Computed values

At the rev-vdW-DF2 level, a 4-atom Bi cluster on monolayer h-BN (lowest form found, unreacted with the surface) (remark: the same calculation in r2SCAN+rVV10 missed its lab check) shows an energy gain per atom on clustering of isolated adatoms (positive if clustering is favourable) of 2.18 eV, an energy cost of splitting off one atom as an isolated adatom of 3.58 eV, an average binding energy per atom of the supported cluster, free-atom reference (positive = bound) of 2.36 eV and an E_frag (2 + 2 atoms, fragments adsorbed) of 2.89 eV.

According to ωB97M-V without VV10//ωB97X-D3(BJ), gaseous SiH(NH2)2 (name: diamidohydridosilicon) (remark: not checked against measurements) has a mean static electronic polarizability ⟨α⟩ of 7.81 Å³.

According to CCSD(T)//ωB97X-D3(BJ), Cl⁻ formation from gaseous IrOCl2 by electron-induced ion-pair dissociation, leaving IrOCl⁺ (remark: not checked against measurements; some of this molecule's thresholds have a large triples correction) has a 0 K thermochemical threshold energy of 9.39 eV.

According to transition-state theory on rev-vdW-DF2//r2SCAN+rVV10, the reaction O-H* + Ru(tmm)(CO)3 → O-Ru(CO)3(tmm·H)* (Ru(tmm)(CO)3 = tricarbonyl(trimethylenemethane)ruthenium) at a full inhibitor layer of butylphosphonic acid (bound by BuPO3H2 + OH* → PC4H10O3* + H2O; 3.4 per nm²), less one molecule per cell, on OH-terminated amorphous TiO2 (4.1 OH nm⁻²) (1.46 nm² periodic slab, gas held at 10 Pa) (remark: not checked against measurements; a higher saddle may lie on the way; a lower path may exist; from a constrained structure, not a true saddle; one patch of a glass that a learned potential made; the reference layer relaxed to a lower form; with estimated vibrations) has a log k (base 10, k in s⁻¹) for the surface reaction from the adsorbed state at 250 °C of -13.5.